First-principles data

Calculations on Sr₂Pd₆Tl in C2/m with DFT (r2SCAN) yield a volumetric mass density of 9.17 g/cm^3, a cohesive energy E_c of 3.85 eV per atom and an electronic density of states at the Fermi level N(E_F) of 0.314 per eV per atom.
With DFT-PBE, we obtain for SrCo₂Ge₂ in I4/mmm a volumetric mass density of 6.56 g/cm^3, a decomposition energy (negative if stable) of -85 meV atom⁻¹, a cohesive energy E_c of 4.24 eV per atom and an electronic density of states at the Fermi level N(E_F) of 0.41 per eV per atom.
With r2SCAN+rVV10, we obtain for LiCu2I3 in Imm2 a volumetric mass density of 5.04 g/cm^3, a decomposition energy (negative if stable) of 32 meV atom⁻¹ and a cohesive energy E_c of 2.93 eV per atom.
As measured, Rb2TeCl6 (Fm-3m) has a density of 3.16 g/cm³. With DFT (r2SCAN), we obtain for vacancy-ordered double perovskite rubidium hexachlorotellurate in Fm3̄m a volumetric mass density of 3.10 g/cm^3, a decomposition energy (negative if stable) of -76 meV atom⁻¹ and a cohesive energy E_c of 2.77 eV per atom.
Calculations on Na₂SnO₃ (sodium metastannate) in C2/c with DFT (r2SCAN) yield a volumetric mass density of 4.90 g/cm^3, a decomposition energy (negative if stable) of -107 meV atom⁻¹ and a cohesive energy E_c of 4.25 eV per atom.
When KBiW2O8 (C2/c) is measured, the density is 7.51 g/cm³ (single crystal, calculated from the unit cell, X-ray density). Calculations on KBiW₂O₈ (potassium bismuth tungstate) in C2/c with DFT (r2SCAN) yield a volumetric mass density of 7.46 g/cm^3, a decomposition energy (negative if stable) of -13 meV atom⁻¹ and a cohesive energy E_c of 5.67 eV per atom.
With DFT (r2SCAN), we obtain for Rb₂Al₂As₂O₇ in R3̄m a volumetric mass density of 3.54 g/cm^3, a decomposition energy (negative if stable) of 17 meV atom⁻¹ and a cohesive energy E_c of 4.94 eV per atom.
In experiments on GeSe (Pnma), the density is 5.6 g/cm³. Calculations on GeSe (germanium monoselenide) in Imm2 with rev-vdW-DF2 yield a volumetric mass density of 5.46 g/cm^3.
Calculations on PtZrS₄ in P3̄m1 with r2SCAN+rVV10 yield a volumetric mass density of 5.54 g/cm^3, a decomposition energy (negative if stable) of 22 meV atom⁻¹ and a cohesive energy E_c of 5.18 eV per atom.
With DFT (LDA), we obtain for ReAlSi in Cmcm a volumetric mass density of 10.14 g/cm^3.
Calculations on MgZn2-type YRu₂ with DFT (r2SCAN) yield a volumetric mass density of 9.14 g/cm^3, a decomposition energy (negative if stable) of -123 meV atom⁻¹ and a cohesive energy E_c of 5.89 eV per atom.
Calculations on Hf₃Mo₂C₄ in P3̄m1 with DFT (r2SCAN) yield a volumetric mass density of 11.49 g/cm^3, a decomposition energy (negative if stable) of 60 meV atom⁻¹, a cohesive energy E_c of 7.46 eV per atom and an electronic density of states at the Fermi level N(E_F) of 0.38 per eV per atom.